{"formula": "wurtzstannite CZTS", "case": "Ta-for-Sn substitution, 1/4 substitution", "xc": "r²SCAN+rVV10", "net spin moment of the cell [μB]": 0.926, "largest spin moment on one atom [μB]": 0.502}
{"formula": "Cs4CdZnPb2", "sg": "C2/m", "case": "Au-for-Cd substitution, 1/4 substitution", "xc": "DFT-r2SCAN", "net spin moment of the cell [μB]": 1, "largest spin moment on one atom [μB]": 0.088}
{"formula": "SrLa2O4", "sg": "Fd-3m", "case": "Ba-for-La substitution, 1/8 substitution", "xc": "vdW-DF2", "net spin moment of the cell [μB]": 0.993, "largest spin moment on one atom [μB]": 0.189}
{"formula": "KNa2SbCl6", "sg": "R3", "case": "neutral native Cl interstitial, calculated in a cell of 30 atoms", "xc": "DFT-PBEsol", "remark": "doubtful", "net spin moment of the cell [μB]": 0.500, "largest spin moment on one atom [μB]": 0.090}
{"formula": "antifluorite magnesium germanide", "case": "S-for-Ge substitution, doped with 12.5% sulfur", "xc": "DFT-r2SCAN", "remark": "doubtful: the moment doesn't fit the electron count, so bands are partly filled on this k-mesh", "net spin moment of the cell [μB]": 0.738, "largest spin moment on one atom [μB]": 0.021}
{"formula": "BaSrZnAs2", "sg": "Cmc2_1", "case": "neutral As vacancy defect (8-fold site), calculated in a cell of 30 atoms", "xc": "vdW-DF-C09", "remark": "doubtful: a missing or small moment may come from starting with too little spin, or none", "net spin moment of the cell [μB]": 0.000, "largest spin moment on one atom [μB]": 0.000}
{"formula": "Zr2Ti4CrN7", "sg": "I4/mmm", "case": "vanadium-for-Ti substitution (site 2 of 2), doped with 12.5% vanadium", "xc": "DFT-HSE06", "remark": "not the ground state", "net spin moment of the cell [μB]": 6.309, "largest spin moment on one atom [μB]": 2.573}
{"formula": "NaBe4As3", "sg": "R-3m", "case": "neutral As vacancy defect (4-fold site), calculated in a cell of 32 atoms", "xc": "DFT-HSE06", "remark": "doubtful", "net spin moment of the cell [μB]": 0.500, "largest spin moment on one atom [μB]": 0.065}
{"formula": "stannite-type CuMn2InSe4", "case": "neutral Cu antisite on the Mn site, calculated in a cell of 32 atoms", "xc": "N12", "net spin moment of the cell [μB]": 4, "largest spin moment on one atom [μB]": 4.021}
{"formula": "Ba3MnSn2O9", "sg": "P-3m1", "case": "neutral Mn antisite on the Sn site, calculated in a cell of 30 atoms", "xc": "r²SCAN+rVV10", "net spin moment of the cell [μB]": 9, "largest spin moment on one atom [μB]": 2.680}
{"formula": "AlB2N3", "sg": "Pm", "case": "neutral native N interstitial, calculated in a cell of 48 atoms", "xc": "TASK", "net spin moment of the cell [μB]": 1, "largest spin moment on one atom [μB]": 0.531}
{"formula": "SrCuBiS3", "sg": "Cmcm", "case": "neutral Cu antisite on the Sr site, calculated in a cell of 36 atoms", "xc": "r²SCAN+rVV10", "net spin moment of the cell [μB]": 1, "largest spin moment on one atom [μB]": 0.313}
{"formula": "Mg3BN3", "sg": "P4/mmm", "case": "Si substituting for N (6-fold site), 1 in 24", "xc": "AM05", "remark": "doubtful: the moment doesn't fit the electron count, so bands are partly filled on this k-mesh", "net spin moment of the cell [μB]": 1.103, "largest spin moment on one atom [μB]": 0.197}
{"formula": "alpha-quartz silica", "sg": "P3_221", "case": "Au-for-Si substitution, doped with 8.33% gold", "xc": "DFT-r2SCAN", "net spin moment of the cell [μB]": 1, "largest spin moment on one atom [μB]": 0.267}
{"formula": "Cd4Hg2S3Te3", "sg": "P1", "case": "neutral Te antisite on the Cd site (site 2 of 4), calculated in a cell of 24 atoms", "xc": "DFT-r2SCAN", "remark": "doubtful", "net spin moment of the cell [μB]": 0.110, "largest spin moment on one atom [μB]": 0.029}
{"formula": "RaCa2Sb2", "sg": "P-3m1", "case": "Te-for-Sb substitution, 1/12 substitution", "xc": "DFT-r2SCAN", "remark": "doubtful", "net spin moment of the cell [μB]": 0.273, "largest spin moment on one atom [μB]": 0.008}
{"formula": "magnesium orthovanadate (Mg3V2O8)", "sg": "Cmce", "case": "Ag-for-Mg substitution (site 2 of 2), 1/6 substitution", "xc": "Hartree-Fock", "net spin moment of the cell [μB]": 1, "largest spin moment on one atom [μB]": 0.814}
{"formula": "Na6Np2O7N", "sg": "Cmmm", "case": "pair in the close arrangement", "xc": "MS-B86bl", "net spin moment of the cell [μB]": 6, "largest spin moment on one atom [μB]": 2.087}
{"formula": "InGa5PAs5", "sg": "P2", "case": "Fe-for-Ga substitution (site 2 of 3), 1/10 substitution", "xc": "DFT-PBEsol", "remark": "doubtful: the moment doesn't fit the electron count, so bands are partly filled on this k-mesh", "net spin moment of the cell [μB]": 3.182, "largest spin moment on one atom [μB]": 2.570}
{"formula": "Ge2ZrTiO6", "sg": "R3m", "case": "Li-for-Ge substitution (site 2 of 2), 1/6 substitution", "xc": "DFT-r2SCAN", "net spin moment of the cell [μB]": 1.001, "largest spin moment on one atom [μB]": 0.350}
{"formula": "silver carbonate (Ag2CO3)", "sg": "P2_1/m", "case": "Co-for-C substitution, 1/6 substitution", "xc": "DFT-r2SCAN", "remark": "doubtful: the moment doesn't fit the electron count, so bands are partly filled on this k-mesh", "net spin moment of the cell [μB]": 4, "largest spin moment on one atom [μB]": 2.723}
{"formula": "InGaF6", "sg": "R-3", "case": "Cd-for-In substitution, 1/4 substitution", "xc": "r²SCAN+D3(BJ)", "net spin moment of the cell [μB]": 1, "largest spin moment on one atom [μB]": 0.178}
{"formula": "LiAcSbH", "sg": "P3m1", "case": "neutral Sb vacancy defect, calculated in a cell of 32 atoms", "xc": "BLYP", "remark": "doubtful: the moment doesn't fit the electron count, so bands are partly filled on this k-mesh", "net spin moment of the cell [μB]": 0.726, "largest spin moment on one atom [μB]": 0.029}
{"formula": "Mg3HgSe4", "sg": "Pmn2_1", "case": "Ag-for-Hg substitution, 1/4 substitution", "xc": "DFT (LDA)", "remark": "doubtful: the moment doesn't fit the electron count, so bands are partly filled on this k-mesh", "net spin moment of the cell [μB]": 0.591, "largest spin moment on one atom [μB]": 0.109}
{"formula": "AgNCO", "sg": "P2_1/m", "case": "Cl-for-O substitution, 1/8 substitution", "xc": "optB88-vdW", "remark": "doubtful: the moment doesn't fit the electron count, so bands are partly filled on this k-mesh", "net spin moment of the cell [μB]": 0.799, "largest spin moment on one atom [μB]": 0.133}
{"formula": "ferroelectric lithium tantalate", "case": "Pt-for-Li substitution, 1/8 substitution", "xc": "DFT-PBEsol", "net spin moment of the cell [μB]": 1, "largest spin moment on one atom [μB]": 0.562}
{"formula": "cubic cadmium telluride", "case": "Ru-for-Cd substitution, 1/16 substitution", "xc": "DFT-HSE06", "net spin moment of the cell [μB]": 2, "largest spin moment on one atom [μB]": 1.444}
{"formula": "Na3LuCl6", "sg": "R-3", "case": "neutral Cl interstitial, 30-atom cell", "xc": "DFT-HSE06", "net spin moment of the cell [μB]": 1, "largest spin moment on one atom [μB]": 0.387}
{"formula": "AgCoF4", "sg": "Cmmm", "case": "Ir substituting for Co, 1 in 4", "xc": "DFT (LDA)", "remark": "not the ground state; doubtful: the moment doesn't fit the electron count, so bands are partly filled on this k-mesh", "net spin moment of the cell [μB]": 10.55, "largest spin moment on one atom [μB]": 2.835}
{"formula": "TiCo5Al4", "sg": "P4/mmm", "case": "neutral Al-on-Ti antisite, 40-atom cell", "xc": "DFT-PBEsol", "remark": "doubtful", "net spin moment of the cell [μB]": 0.852}
{"formula": "Cr8Co", "sg": "I4/mmm", "case": "neutral interstitial C, calculated in a cell of 27 atoms", "xc": "DFT-PBEsol", "remark": "doubtful", "net spin moment of the cell [μB]": 3.796}
{"formula": "barium hexafluoroplumbate (BaPbF6)", "sg": "R-3m", "case": "neutral interstitial H, calculated in a cell of 24 atoms", "xc": "r²SCAN+rVV10", "net spin moment of the cell [μB]": 1, "largest spin moment on one atom [μB]": 0.200}